Task: estimate the DFT-r2SCAN result for a Zn atom (bonded to 4 O; 2.32 Å from the defect) at interstitial H (charge -1; as a hydroxyl; nearest metals Zn at 2.3 Å, Zn at 2.4 Å, Zn at 2.5 Å, In at 2.8 Å and Zn at 3.0 Å) in amorphous In-Zn mixed oxide with a molar In-to-Zn ratio of 1:2 (remark: such values missed their lab check; a learned potential made the glass; metals trap two of the electrons, and in HSE06 such forms are almost never as stable as charge +1).
Answer: ⁶⁷Zn quadrupolar coupling constant C_Q -20.4 MHz and EFG asymmetry parameter η 0.72

Task: estimate the DFT-r2SCAN result for a Hf atom (bonded to 4 O at 2.02 to 2.12 Å and 2 Mo at 2.96 to 3.32 Å; 2.6 Å into the monoclinic HfO2(010) from the electrode's outer plane) in a stack of monoclinic HfO2(010) between Mo(110) electrodes (remark: one small model of the interface).
Answer: Bader charge on Hf in the ground state 2.19 e and number of extra electrons on the core-ionised atom in bands within approximately 1 eV of the Fermi level 0.53

Task: estimate the CCSD(T)//ωB97X-D3(BJ) result for the protonolysis reaction WCl6 + HN(CH3)2 → W(N(CH3)2)Cl5 + HCl in the gas phase (remark: the same calculation in ωB97M-V missed its lab check on transition metals' reaction enthalpies).
Answer: ΔH_rxn at 298 K -59.5 kJ mol⁻¹

Task: estimate the r2SCAN+rVV10 result for H-saturated Si(110) (one H bonded to each top Si atom) after 0.8 HF per nm² have been adsorbed (1.25 nm² cell) (remark: a rebuilt layer, which a real surface needn't reach).
Answer: Q_Bader (mean) of added F bound to 1 Si -0.88 e and r(F-Si), average bond length for added F atoms bonded to 1 Si 1.614 Å

Task: estimate the r2SCAN+rVV10 result for WF6-adsorbed hydroxylated α-Al2O3 (0001) surface, 15.3 bridging OH groups/nm² (coverage 0.73 per nm², intact) (remark: a bond of the surface opens).
Answer: q_ads (Bader, net) -0.35 e and adsorbate-induced shift of the vacuum level 1.39 eV

Q: What does PBEsol on r2SCAN geometries give for Mg-for-Ta substitution in amorphous TaC (mean over sites) (remark: not checked against measurements; a learned potential made the glass)?
A: The substitution energy relative to bulk Mg and bulk Ta is 1.69 eV.

Q: What does DFT-r2SCAN give for an O atom (bonded to 2 Ga; 3.29 Å from the defect) at interstitial H (charge +1; as a hydroxyl; nearest metals Ga at 2.5 Å, Ga at 2.5 Å, In at 2.6 Å, Ga at 2.7 Å and In at 3.1 Å) in amorphous In-Ga-Zn oxide (In:Ga:Zn = 2:2:1) (remark: not checked against measurements; a learned potential made the glass; without the cell's charged background, about 0.2 eV higher per unit of positive charge; with the core hole its sign may differ)?
A: The initial-state oxygen 1s core-electron binding energy minus its mean value in the film without defects is -0.57 eV and the O 1s BE shift (initial state only, same atom, defective minus pristine) is 0.09 eV.

Q: What does PBEsol ΔSCF on r2SCAN+rVV10 geometries give for an O atom (in O3Ru; bonded to Ru, and to Rh of the surface; one of 2 alike) of reacted RuO4 (split into O3Ru (on Rh) and O (on Rh)) on bare Rh(111) (coverage 1.01 per nm²) (remark: not checked against measurements; other products may be lower)?
A: The ΔBE(O 1s) vs. O bonded to Ru in RuO4(g) (adsorbate-free surface work function Φ added) is -4.19 eV.

Task: estimate the detailed balance with unit sticking on optB88-vdW//rev-vdW-DF2 result for the cyclo-CH2CH2CH2CHCH adsorption structure on NiSi(111) with Ni/Si surface termination (remark: the same calculation in rev-vdW-DF2 missed its lab check on binding energies).
Answer: log10 of the thermal desorption rate constant k_des in s⁻¹ at 200 °C 0.3, log10 of the thermal desorption rate constant k_des in s⁻¹ at 300 °C 3.4 and log10 of the thermal desorption rate constant k_des in s⁻¹ at 400 °C 5.5

Task: estimate the ωB97M-V//ωB97X-D3(BJ) result for electron-induced heterolytic cleavage of gas-phase Mo(OH) into the Mo cation and the OH anion (remark: not checked against measurements).
Answer: thermochemical onset at 0 K 8.83 eV

Task: estimate the DFT-PBEsol result for germanium replacing silicon (Ge(Si)) in 4H-carborundum (4H polytype, hexagonal (h) Si site, neutral).
Answer: Ge-C bond length (3 nearest C atoms) 1.96 Å, force constant k of the Ge–C stretch (3 nearest C atoms) 10.8 eV/Å², interatomic distance r(Ge–C) to the 4th closest C atom 1.97 Å and spring constant along the line from germanium to the 4th closest carbon atom 10.1 eV/Å²

Q: What does r2SCAN-D4/SMD//B3LYP-D4 give for Si(CH3)2(OH)–OSi(OH)3 + H3PO4 (aqueous Si–O cleavage, low-k organosilicate cluster model) (3 further explicit waters, etchant at 1 mol/L, direct path with no adduct) (remark: this method missed its lab check; the change with temperature is unreliable)?
A: The log10 of the Eyring rate constant per bond (s⁻¹) at 80 °C and 1 M etchant is -2.2 and the log10 of the Eyring rate constant per bond (s⁻¹) at 160 °C and 1 M etchant is -1.4.

Q: What does DFT-PBEsol give for wurtzite AlN with Dy on 33.3% of the cation sites (stress-free, one quasi-random Al32Dy16N48 cell) (remark: not checked against measurements)?
A: The lattice parameter a is 3.347 Å and the lattice constant c is 5.177 Å.

Task: estimate the DFT-HSE06 result for a-Al2O3/a-InGaZn4O7 interface with a nearby oxygen vacancy (3.7 Å into the amorphous InGaZn4O7 from interface 1, at a site bonded to 1 In + 3 Zn, Fermi level at the VBM of amorphous InGaZn4O7, against O2 molecules) (remark: one site in one model; not checked against measurements).
Answer: E_form(q = +1) 1.43 eV and E_form(q = 0) 3.04 eV

Q: What does DFT-r2SCAN give for antipolar orthorhombic (Pbca) HfO2 with Zr on 75% of the cation sites, with the dopants filling adjacent cation planes in turn, normal to the polar phase's b axis (stress-free, Zr24Hf8O64 cell)?
A: The shortest axis of the pseudocubic unit cell is 5.036 Å, the intermediate pseudocubic lattice parameter is 5.089 Å and the longest pseudocubic lattice constant is 5.259 Å.

Q: What does transition-state theory on ωB97M-V//r2SCAN+rVV10 give for methoxo(methyl)bis(methylcyclopentadienyl)hafnium adsorbed on a full inhibitor layer of butylphosphonic acid (bound by BuPO3H2 + OH* → PC4H10O3* + H2O; 3.3 per nm²) on amorphous HfO2 with 6.7 OH per nm² (1.19 nm² cell, gas at 10 Pa) (remark: not checked against measurements; one patch of a glass that a learned potential made; with estimated vibrations)?
A: The log10 θ_mol,eq (fractional, non-reactive) at 250 °C is -5.6.

Q: What does PBE0-D3(BJ)//ωB97X-D3(BJ) give for GaH(g) + e⁻ → Ga(g) + H⁻(g) (remark: not checked against measurements)?
A: The thermochemical onset at 0 K is 2.10 eV.

Task: estimate the DFT-HSE06 result for interstitial O in amorphous In-Ga-Zn oxide (In:Ga:Zn = 2:3:1) (at a site where it rests at charge 0 as a peroxide ion, with O bonded to In at 2.11 Å, In at 2.17 Å, and O bonded to In at 2.12 Å, In at 2.12 Å) (remark: a learned potential made the glass; not checked against measurements, and a related check on crystals missed; a single hole may be bound too weakly; one site in one model; a lower form of another sort isn't counted).
Answer: correlation energy U -0.64 eV

Task: estimate the rev-vdW-DF2 result for the reaction cyclo[BBB]* → BBB* on Mo(321) (remark: this method missed its lab check).
Answer: activation energy from the adsorbed reactant 0.18 eV

Q: What does RPBE//r2SCAN+rVV10 give for (cyclopentadienyl)tris(dimethylamido)zirconium adsorbed on bare W(110) surface (1.13 nm² cell) (remark: not checked against measurements; crowded by its periodic images; the adsorbed molecule has a nearly broken bond)?
A: The ΔE_ads for the molecularly adsorbed state (negative = stable) is -0.39 eV.

Task: estimate the DFT (LDA) result for monoclinic (P21/c) HfO2 with Y on 6.25% of cation sites and F on 3.12% of anion sites (stress-free, one quasi-random Hf30Y2O62F2 cell) (remark: not checked against measurements).
Answer: relative energy (polar Pca2_1 phase = 0) -40.9 meV per formula unit

Task: estimate the LAK on r2SCAN geometries result for an In atom (bonded to 5 O; 3.79 Å from the defect) at interstitial H (charge -1; as H on metal; nearest metals In at 1.7 Å, In at 3.0 Å, Ga at 3.2 Å, In at 3.3 Å and Zn at 3.6 Å) in low-density a-InGaZnO4 (ρ = 4.75 g/cm³) (remark: such values missed their lab check, which had only other elements; a learned potential made the glass; usually not the lowest form at this charge).
Answer: ¹¹⁵In NQCC (C_Q) 69 MHz

Task: estimate the rev-vdW-DF2 result for HCO* → CO* + H* on the Si-terminated NiSi2(111) surface (remark: this method missed its lab check).
Answer: activation energy from the adsorbed reactant 0.91 eV

Q: What does DFT-r2SCAN give for platinum (#225) (in shear on (110) along [001], other stresses relaxed) (remark: not checked against measurements; a lower, probably false magnetic state was set aside; approximate; only a few wavevectors were tested)?
A: The elastic-instability-limited theoretical strength (true stress) is 2.63 GPa and the engineering shear strain at which the crystal first becomes unstable is 5.4 %.